Computed values

antipolar orthorhombic Pbca ZrO₂ with a calcium cation fraction of 9.38% and a compensating oxygen-vacancy concentration of 4.69% of O sites (fully relaxed, single Zr₂₉Ca₃O₆₁ SQS) was studied in r2SCAN+rVV10, where its mean Bader charge of Ca equals 1.59 e, its mean Bader charge of Zr equals 2.68 e and its mean Bader charge of O equals -1.35 e.
Within r2SCAN+rVV10, Pca2₁ Hf₀.₅Zr₀.₅O₂ with 3.12% Ca on cation sites, compensated by vacancies on 1.56% of O sites (coherent with the (111) plane of the polar phase at 0% biaxial strain, in its own most stable orientation, one SQS supercell (Zr₁₆Hf₁₅CaO₆₃)) is found to have a mean Bader charge of Ca of 1.58 e, a mean Bader charge of Hf of 2.73 e, a mean Bader charge of Zr of 2.69 e and a mean Bader charge of O of -1.36 e.
calcium and tungsten co-doped tetragonal-phase Hf₀.₅Zr₀.₅O₂ (P42/nmc), at 6.25% and 6.25% of cation sites, respectively (fully relaxed, single Hf₁₄Zr₁₄Ca₂W₂O₆₄ SQS) was studied in r2SCAN+rVV10 (remark: the tetragonal cell is distorted, and is tetragonal only on average), where its mean Bader charge of Ca equals 1.60 e, its mean Bader charge of Hf equals 2.74 e, its mean Bader charge of Zr equals 2.70 e, its mean Bader charge of W equals 3.13 e and its mean Bader charge of O equals -1.34 e.
polar orthorhombic (Pca21) HfO2 with Ca on 3.12% of the cation sites and compensating vacancies on 1.56% of the O sites ((001) film at -3% biaxial strain, one quasi-random Hf31CaO63 cell) was studied in r2SCAN+rVV10, where its mean Bader charge of Ca equals 1.56 e, its mean Bader charge of Hf equals 2.72 e and its mean Bader charge of O equals -1.36 e.
Within r2SCAN+rVV10, tetragonal (P42/nmc) HfO2 with Ca on 3.12% of the cation sites and compensating vacancies on 1.56% of the O sites (stress-free, one quasi-random Hf31CaO63 cell) is found to have a mean Bader charge of Ca of 1.58 e, a mean Bader charge of Hf of 2.74 e and a mean Bader charge of O of -1.37 e.
calcium and molybdenum co-doped tetragonal-phase ZrO₂ (P42/nmc), at 3.12% and 3.12% of cation sites, respectively (fully relaxed, single Zr₃₀CaMoO₆₄ SQS) was studied in r2SCAN+rVV10, where its mean Bader charge of Ca equals 1.59 e, its mean Bader charge of Zr equals 2.70 e, its mean Bader charge of Mo equals 2.81 e and its mean Bader charge of O equals -1.33 e.
Within r2SCAN+rVV10, Ca-doped polar orthorhombic (Pca2_1) ZrO₂ with Ca on 3.12% of cation sites, compensating vacancies on 1.56% and uncompensated vacancies on 1.56% of the O sites (fully relaxed, single Zr₃₁CaO₆₂ SQS) is found to have a mean Bader charge of Ca of 1.58 e, a mean Bader charge of Zr of 2.65 e and a mean Bader charge of O of -1.35 e.
Within r2SCAN+rVV10, Pca2₁ Hf₀.₅Zr₀.₅O₂ with 6.25% Ca on cation sites, compensated by vacancies on 3.12% of O sites (fully relaxed, single Hf₁₅Zr₁₅Ca₂O₆₂ SQS) is found to have a mean Bader charge of Ca of 1.58 e, a mean Bader charge of Hf of 2.72 e, a mean Bader charge of Zr of 2.68 e and a mean Bader charge of O of -1.36 e.